crystal	symmetry	functional	remark	electron band mass [mₑ]
Cd2AsCl	I-42d	DFT (PBEsol)	-	0.08
PbOsNbLi	F-43m	DFT (PBEsol)	-	0.40
Zn5Se3Te2	R3m	DFT (PBEsol)	-	0.08
InGeS3	P-31m	DFT-LDA	-	0.17
AuCs3Br2	I4/mmm	DFT (PBEsol)	-	0.47
OsSrNa2O6	Fm-3m	r2SCAN meta-GGA	-	0.81
Ba2TlKBr6	R3	rev-vdW-DF2	-	1.51
Be2Cs2PAs	P-6m2	mTASK	-	0.37
SnGeBi2Te5	R3m	rev-vdW-DF2	doubtful: the gap is so narrow that the bands may be inverted	0.19
InScN2	Pmn21	DFT-LDA	-	0.35
GaBr2I	P63/mmc	HSE06 hybrid DFT	doubtful: it relaxed to a cell whose proportions differ from the given one's by over 8%	0.64
Zn5SSe4	I-4	vdW-DF-cx	-	0.11
SnTi2PbO6	Amm2	r2SCAN meta-GGA	doubtful	1.32
Sr2AuO2Cl	R-3m	vdW-DF2	-	0.64
Mg4Rb2KCsAs4	I4mm	AM05	-	0.14
CuLu3Sb2Te2	P-4m2	r2SCAN meta-GGA	-	1.06
Ag3K3P2	R-3m	r2SCAN-L	-	0.32
Tl2GeClBr3	Immm	r2SCAN meta-GGA	-	0.16
MgAsSe3	R-3	rVV10	-	0.59
Zn2CdMgS4	I-42m	r2SCAN+D3(BJ)	-	0.21
BiCaBaPO6	R3	r2SCAN meta-GGA	doubtful: two programs disagree under PBEsol	0.76
HfZrTiS6	R3	rVV10	-	0.70
CaGa2O4	P21/m	LMBJ	-	0.47
KNaMg2Bi2	P4mm	HSE06 hybrid DFT	-	0.07
CdCa3O4	Pm-3m	DFT-LDA	-	0.23
In2ZnCu2Se3S2	Cm	HSE06 hybrid DFT	-	0.12
SnBaRb2I6	R3	r2SCAN meta-GGA	-	0.74
W2InScN6	Pm	DFT (PBEsol)	doubtful	0.99
TlAuScLi	F-43m	DFT-LDA	doubtful: the gap is so narrow that the bands may be inverted	0.78
InK3Br4	I4/mmm	MN15-L	-	0.45
SnMgS3	R-3	rVV10	-	0.13
BiSbAlS4Cl	Cm	rVV10	-	0.34